- (111) SrF<sub>2</sub> surface, ligand transfer F* + AlCl(CH3)2 → CH3* + AlFCl(CH3), which hands CH3 to a top Sr atom (originally bonded to 7 F), surface area of 1.29 nm² per cell: transition-state theory on r²SCAN+rVV10 (remark: this method missed its lab check on barriers; a higher saddle may lie on the way; the products lie above the transition state) log10 of the rate coefficient in s⁻¹ for crossing the activation barrier from the adsorbed state, 150 °C -16.5, log10 of the rate coefficient in s⁻¹ for crossing the activation barrier from the adsorbed state, 250 °C -10.9, log10 of the rate coefficient in s⁻¹ for crossing the activation barrier from the adsorbed state, 350 °C -7.1
- substitutional NH<sub>3</sub> on the Se site in a freestanding 2H-WSe<sub>2</sub> monolayer: HSE (remark: the same atoms are lower as another defect; such values missed their lab check) donor level (0/+1) above E<sub>v</sub> 0.54 eV, donor level (0/+1) below E<sub>c</sub> 1.54 eV, vacuum-aligned ε(+1/0) -4.93 eV, acceptor level (-1/0) above E<sub>v</sub> 1.84 eV, acceptor level (-1/0) below E<sub>c</sub> 0.24 eV, vacuum-aligned ε(0/-1) -3.63 eV
- added fluorine atom in amorphous Ta<sub>36</sub>Si<sub>14</sub>N<sub>50</sub>, over-barrier hopping only, averaged over simulation cells: PBEsol + harmonic transition-state theory on rescaled r²SCAN geometries and vibrations (remark: not checked against measurements; a cell of the glass isn't fully settled; the settled glass's own saddles weren't calculated, which makes the barrier unsure; a most stable site has a host atom moved to another place, and a lower one may have been missed; for H in metallic glasses such barriers are mostly above the measured ones; a learned potential made the glass; may be off by several orders of magnitude) decadic logarithm of the 25 °C diffusion constant in m²/s -48.2, decadic logarithm of the 100 °C diffusion constant in m²/s -39.9, decadic logarithm of the 400 °C diffusion constant in m²/s -25.1
- AlN, Ca dopant on an Al site next to a Ca dopant on an Al site, global-minimum configuration found for each charge state: DD-r²SCAN (remark: not checked against measurements) relaxation volume of the defect with charge -1, electron chemical potential at the VBM 24.7 Å^3, relaxation volume in charge state -1 with the Fermi level at the conduction band minimum 17.7 Å^3, strain derivative of the defect formation energy, dE_f/dε, for biaxial tension in the (001) plane, q = -1, E<sub>F</sub> at the VBM -744 meV/%, minimum ∂E<sub>form</sub>/∂ε over orientations, uniaxial tension along [100] with lateral relaxation, charge state -1, Fermi level at E<sub>v</sub> -273 meV/%, formation energy change per unit tensile strain under [100] uniaxial stress, highest value over orientations, q = -1, E<sub>F</sub> at the valence band maximum -261 meV/%
- amorphous indium gallium zinc oxide with an atomic ratio of In:Ga:Zn = 1:3:6, O atom (bonded to 3 Ga and 1 Zn; 2.49 Å from the defect) at an O vacancy with one H 3.7 Å away (charge -1; as H on metal; the missing O was bonded to 1 Ga and 3 Zn; the metals nearest to the vacant site are Ga at 1.3 Å, Ga at 1.7 Å, Zn at 2.3 Å, Zn at 3.3 Å and Zn at 3.4 Å): HSE06 on r²SCAN geometries (remark: such values missed their lab check; a learned potential made the glass; metals trap two of the electrons, and in HSE06 such forms are almost never as stable as charge +1) oxygen-17 quadrupolar coupling C_Q 3.02 MHz
- amorphous Al<sub>2</sub>O<sub>3</sub> with 7.2 OH groups/nm², Pt atom (in a molecule with no bond to the surface; bonded to 8 C) of intact adsorbed Pt(MeCp)Me3, surface coverage 0.90 nm⁻²: r²SCAN on r²SCAN+rVV10 geometries (remark: one small patch, and a learned potential made the glass; the surface is metastable, as it has a lower form) ground-state partial charge on Pt from Bader analysis 0.49 e, QTAIM charge of Pt in the presence of the core hole, including the hole's charge 0.46 e, Bader electrons gained by the adsorbate upon core-hole creation (overestimates the charge transfer) 0.06
- reaction Hf(N(CH3)2)4(NH2)* → Hf(N(CH3)2)4(NH)* + H* on Hf/N-terminated HfN(100): r²SCAN+rVV10//rev-vdW-DF2 (remark: this method puts whole depositions too far uphill) ΔE<sub>rxn</sub> (species adsorbed separately) -0.82 eV
- hydroxylated α-cristobalite SiO<sub>2</sub>(101) (single silanols, 4.9 OH/nm²), band of the Si-O stretch of OH bonded to Si (mixed with the bend of OH bonded to Si; motion of the slab's own bonds; the lower in wavenumber of 2 such; 2 modes per cell) at the reacting site after the step O-H* + HfCp2Me2 → O-Hf(C5H5)2Me* + CH4, in-plane cell area of 1.6 nm²: GGA-PBEsol (remark: not checked against measurements; the product may have lower forms; rough, from few k-points) infrared intensity per cell, sum of the two in-plane polarizations 250 km/mol